Computed values

Formula  System  Theory  Remark  ¹¹⁵In C_Q [MHz]  Quadrupolar asymmetry
low-density amorphous InGaZnO$_{4}$ (5.24 g/cm³)  In atom (neighbours O at 2.00, 2.03, 2.15 and 2.20 Å; nearest metal Zn at 3.11 Å; 2.33 Å from the defect) at an O vacancy (charge +2; the missing O was bonded to 1 In, 1 Ga and 1 Zn; nearest metals In at 2.3 Å, Zn at 2.4 Å, Ga at 2.8 Å, In at 3.1 Å and Ga at 3.4 Å)  DFT (r2SCAN)  such values missed their lab check, which had only other elements; a learned potential made the glass  665  0.55